{"formula": "CaMg2AsSb", "sg": "P3m1", "case": "neutral Ca-on-Mg antisite (4-fold site), 45-atom cell, from the pure elements", "xc": "LAK", "remark": "doubtful: it includes the strain energy of another functional's geometry", "formation energy [eV]": -0.06}